Calculated properties

Crystal, Symmetry, System, Method, Remark, Result
OH-terminated amorphous HfO₂ (6.7 OH nm⁻²), -, "reaction [I]* + HfCl4 → Cl* + [I]HfCl3 at a full inhibitor layer of iodoethane (bound by EtI → C2H5* + I*; 1.7 per nm²), simulation cell cross-section 1.19 nm²", r2SCAN+rVV10, not checked against measurements; one patch of a glass that a learned potential made, reaction energy (from the separated reactants to the separated products) 1.26 eV
CF₃COOH adsorbed on H-terminated Si(100)-(2×1) with one H per dimer atom, -, "not dissociated, surface concentration 0.85E14 cm-2", r2SCAN+rVV10, "not checked against measurements; at best metastable, as a reacted form is lower in r2SCAN+rVV10", adsorption energy (negative if bound) -0.34 eV
α-cristobalite SiO₂(101) with single silanols (one OH per surface Si) at 4.9 per nm², -, "reaction In-O-H* + Hf(NMe2)4 → In-O-Hf(NMe2)3* + HNMe2 (next cycle's ligand exchange; following O-H* + InMe3 → O-InMe2* + CH4 and then O-InMe2* + H2O → O-InMe(OH)* + CH4 and then O-InMe(OH)* + H2O → O-In(OH)2* + CH4; the grafted In is bonded to one O and one OH of the surface), periodic surface cell, 1.63 nm²", r2SCAN+rVV10, -, zero-point correction to the activation barrier (from the adsorbed state) -0.07 eV; zero-point correction to the transition-state energy (relative to the separated reactants) -0.04 eV; zero-point correction to the adsorption energy before reaction 0.02 eV; zero-point correction to the reaction energy (from the separated reactants to the separated products) 0.04 eV
bare molybdenum(110), -, "reaction Ru(EtCp)(dmpd) → C14H19Ru* + H* (by C-H scission; Ru(EtCp)(dmpd) = (2,4-dimethylpentadienyl)(ethylcyclopentadienyl)ruthenium), simulation cell cross-section 1.12 nm²", optB88-vdW//r2SCAN+rVV10, not checked against measurements, reaction energy (from the separated reactants to the adsorbed products) -3.75 eV
bare ruthenium(0001), -, "reaction CCTBA → Co2(CO)6* + C6H10* (CCTBA = dicobalt hexacarbonyl tert-butylacetylene), simulation cell cross-section 1.01 nm²", optB88-vdW//r2SCAN+rVV10, r2SCAN+rVV10 missed its lab check on barriers; a higher saddle may lie on the way; crowded by its periodic images; the saddle covers only part of the step; the saddle may be that of another motion, transition-state energy (relative to the separated reactants) -5.27 eV
amorphous In-Ga-O with In:Ga = 3:1, -, "O atom (bonded to 4 In; 2.94 Å from the defect) at an O vacancy holding one H (charge +1; as H on metal; the missing O was bonded to 1 In and 2 Ga; nearest metals Ga at 1.7 Å, In at 2.2 Å, Ga at 2.4 Å, Ga at 2.7 Å and Ga at 3.5 Å)", HSE06 on r2SCAN geometries, such values missed their lab check; a learned potential made the glass, quadrupole coupling C_Q of ¹⁷O 2.89 MHz
β-Si₃N₄, P6₃/m, "hydrogen in an interstitial position neighboring a substitutional carbon impurity at the silicon site, most stable geometry for each charge state", r²SCAN, not checked against measurements, "relaxation volume (charge +1, Fermi level at the valence band top) -2.9 Å³; relaxation volume (charge +1, Fermi level at the conduction band bottom) -0.6 Å³; slope of the formation energy with tensile biaxial strain in the (001) plane (charge +1, Fermi level at the valence band top) -76 meV/%; slope of the formation energy with tensile strain under uniaxial stress along [100] (charge +1, Fermi level at the valence band top, minimum over orientations) -76 meV/%; slope of the formation energy with tensile strain under uniaxial stress along [100] (charge +1, Fermi level at the valence band top, maximum over orientations) 77 meV/%"
OH-terminated 4H-SiC(0001) (one OH per surface Si atom), -, "tricarbonyl(trimethylenemethane)ruthenium adsorbed, simulation cell cross-section 0.98 nm²", r2SCAN+rVV10, on the hexagonally stacked one of this polytype's two terraces, shortest distance from the molecule's O to the surface's H 2.35 Å; net Bader charge of the adsorbed molecule 0.00 e
dissociation C₆H₅N₃ ⇌ C₆H₄N₃⁻ + H⁺ in water, -, "ligand, in any protonation state: benzotriazole", ωB97M-V/SMD//B3LYP-D4 with 12 explicit outer waters plus a DLPNO-CCSD(T) correction found without them, the method's mean absolute error on like measurements is 1.0 log units, pKa at 25 °C 7.6
low-density non-crystalline InGaZnO₄ (mass density 5.24 g/cm³), -, "Ga atom (bonded to 4 O; 3.98 Å from the defect) at interstitial H (charge -1; as a hydroxyl; nearest metals Zn at 2.4 Å, Zn at 2.4 Å, Ga at 2.7 Å, In at 3.0 Å and Zn at 3.4 Å)", LAK on r2SCAN geometries, "such values missed their lab check; a learned potential made the glass; metals trap two of the electrons, and in HSE06 such forms are almost never as stable as charge +1; includes a lasting rearrangement of the glass", quadrupole coupling C_Q of ⁷¹Ga -16.6 MHz
cleavage of the Ti–O bond by aqueous HF₂⁻ in the Ti(OH)₂F-OTi(OH)₃ cluster model of TiO₂, -, "1 M etchant, 3 extra explicit solvent waters, competing path to the lowest found, bond from metal to incoming group forms first", r2SCAN-D4/SMD//B3LYP-D4, "this method missed its lab check; the metal has fewer neighbors than in many solids, so may react far more easily than its film; the metal may hold too few waters; ωB97M-V's barriers on metals are below measured ones; forms with a further bridge, which can be much lower, were left out", Gibbs energy barrier at 25 °C (largest rise from the reactants or any minimum reached first) 65.4 kJ/mol
SiFI₂* → SiFI* + I* on the Si-terminated CoSi₂(111) surface, -, -, RPBE//rev-vdW-DF2, not checked against measurements, reaction energy (each species adsorbed separately) -0.34 eV